Simulation summary

Q: What does r2SCAN+D3(BJ) give for InGaSe2 (R3m) (+3% uniaxial strain along [1-100])?
A: The energy difference ΔE with respect to the unstrained lattice is 5.243 meV atom⁻¹ and the applied uniaxial stress (σ > 0 for tension) is 2.111 GPa.

Q: What does r2SCAN+D3(BJ)-ATM give for Cd3MgZn2O6 (P31m) (+1% uniaxial strain along [11-20], other dimensions held)?
A: The energy difference ΔE with respect to the unstrained lattice is 0.634 meV atom⁻¹ and the applied uniaxial stress (σ > 0 for tension) is 1.461 GPa.

Task: estimate the WC result for antiperovskite AlCo3C (+4.5% shear deformation between [110] and [001]).
Answer: energy difference ΔE with respect to the unstrained lattice 6.066 meV atom⁻¹ and shearing stress 4.252 GPa

Q: What does PBE give for cubic SrTiO3 (Pm-3m) (-1.2% uniaxial strain along [110])?
A: The energy difference ΔE with respect to the unstrained lattice is 1.583 meV atom⁻¹ and the applied uniaxial stress (σ > 0 for tension) is -3.341 GPa.

Q: What does MACE-MPA-0 (machine-learned potential) give for PtCr3N (Pm-3m) (biaxially strained by +1.2% in the (111) plane)?
A: The energy difference ΔE with respect to the unstrained lattice is 2.764 meV atom⁻¹ and the average in-plane normal stress (+ tensile, − compressive) is 3.180 GPa.

Task: estimate the PBEsol result for alpha-gallium(III) oxide ((0001) in-plane biaxial strain of +2.4%, no out-of-plane cell relaxation).
Answer: energy difference ΔE with respect to the unstrained lattice 18.42 meV atom⁻¹ and average in-plane normal stress (+ tensile, − compressive) 12.00 GPa

Q: What does PBE+D3 give for GaIn4P3As2 (R3m) (biaxially strained by -2.4% in the (0001) plane)?
A: The energy difference ΔE with respect to the unstrained lattice is 12.15 meV atom⁻¹ and the average in-plane normal stress (+ tensile, − compressive) is -3.178 GPa.

Task: estimate the PET-OMat-S (machine-learned potential) result for TiMoN2 (Pmm2) (+2% biaxial strain in the (100) plane).
Answer: energy difference ΔE with respect to the unstrained lattice 16.18 meV atom⁻¹ and average in-plane normal stress (+ tensile, − compressive) 12.53 GPa

Q: What does rigid-ion Morse (force field) give for TiSi2O6 (C222) (biaxially strained by -1.2% in the (100) plane)?
A: The energy difference ΔE with respect to the unstrained lattice is 2.417 meV atom⁻¹ and the average in-plane normal stress (+ tensile, − compressive) is -2.066 GPa.

Q: What does PBEsol give for VZrSr2O6 (P4/mmm) (biaxially strained by +4.5% in the (001) plane) (remark: doubtful: it includes the strain energy of another functional's geometry)?
A: The energy difference ΔE with respect to the unstrained lattice is 73.55 meV atom⁻¹.

Q: What does PBE give for SnMgSiO5 (Amm2) (+2.4% uniaxial strain parallel to [001])?
A: The energy difference ΔE with respect to the unstrained lattice is 3.787 meV atom⁻¹ and the applied uniaxial stress (σ > 0 for tension) is 4.326 GPa.

Q: What does PET-OMAD-S (machine-learned potential) give for Mg2GeSiN4 (Pc) (-1% uniaxial strain parallel to [100])?
A: The energy difference ΔE with respect to the unstrained lattice is 0.842 meV atom⁻¹ and the applied uniaxial stress (σ > 0 for tension) is -2.395 GPa.

Q: What does SevenNet-l3i5 (machine-learned potential) give for TiGe2O6 (C2) (biaxially strained by -1% in the (010) plane)?
A: The energy difference ΔE with respect to the unstrained lattice is 0.589 meV atom⁻¹ and the average in-plane normal stress (+ tensile, − compressive) is -0.572 GPa.

Q: What does PET-OMAD-S+D3(BJ) (machine-learned potential) give for ordered Ga0.5Al0.5P (Pmn2_1) (biaxially strained by +1.5% in the (001) plane)?
A: The energy difference ΔE with respect to the unstrained lattice is 3.235 meV atom⁻¹ and the average in-plane normal stress (+ tensile, − compressive) is 1.732 GPa.

Task: estimate the PBEsol result for CrMoC2 (P6_3/mmc) (biaxially strained by -2% in the (0001) plane).
Answer: energy difference ΔE with respect to the unstrained lattice 17.07 meV atom⁻¹ and average in-plane normal stress (+ tensile, − compressive) -15.10 GPa

Q: What does PBEsol give for SiGe (P3m1) (-0.75% biaxial strain in the (0001) plane)?
A: The energy difference ΔE with respect to the unstrained lattice is 1.530 meV atom⁻¹ and the average in-plane normal stress (+ tensile, − compressive) is -1.505 GPa.

Task: estimate the PET-OMat-S (machine-learned potential) result for Si8C7Ge (Pm) ((100) in-plane biaxial strain of +2%, no out-of-plane cell relaxation).
Answer: energy difference ΔE with respect to the unstrained lattice 12.21 meV atom⁻¹ and average in-plane normal stress (+ tensile, − compressive) 8.090 GPa

Q: What does r2SCAN give for WMoO6 (Fm-3m) (-2.4% biaxial strain in the (001) plane)?
A: The energy difference ΔE with respect to the unstrained lattice is 35.84 meV atom⁻¹ and the average in-plane normal stress (+ tensile, − compressive) is -18.31 GPa.

Q: What does GFN1-xTB (tight binding) give for α-Si3N4 (P31c) (-1% uniaxial strain along [11-20])?
A: The energy difference ΔE with respect to the unstrained lattice is 0.865 meV atom⁻¹ and the applied uniaxial stress (σ > 0 for tension) is -2.430 GPa.

Task: estimate the revPBE result for AlBiO3 (R3m) (biaxially strained by -2.4% in the (0001) plane).
Answer: energy difference ΔE with respect to the unstrained lattice 14.80 meV atom⁻¹ and average in-plane normal stress (+ tensile, − compressive) -8.644 GPa

Q: What does SevenNet-l3i5 (machine-learned potential) give for antifluorite Li2Se (Fm-3m) (+1.5% biaxial strain in the (110) plane, other dimensions held)?
A: The energy difference ΔE with respect to the unstrained lattice is 2.086 meV atom⁻¹ and the average in-plane normal stress (+ tensile, − compressive) is 1.164 GPa.

Q: What does PET-MAD-S 1.6 (machine-learned potential) give for scandium nitride (P6_3/mmc) (+3.38% shear deformation between [0001] and [1-100])?
A: The energy difference ΔE with respect to the unstrained lattice is 6.783 meV atom⁻¹ and the shearing stress is 4.748 GPa.

Q: What does PET-OMat-S (machine-learned potential) give for an atomically thin sheet of CrVCl6 (-0.5% in-plane uniaxial strain perpendicular to the shortest lattice vector)?
A: The energy difference ΔE with respect to the unstrained lattice is 0.082 meV atom⁻¹ and the in-plane uniaxial stress (+ tensile, − compressive) is -0.139 N/m.

Task: estimate the PET-OMat-S+D3(BJ) (machine-learned potential) result for Y2InGaO6 (P-6m2) (-2% uniaxial strain along [1-100]).
Answer: energy difference ΔE with respect to the unstrained lattice 2.533 meV atom⁻¹ and applied uniaxial stress (σ > 0 for tension) -3.029 GPa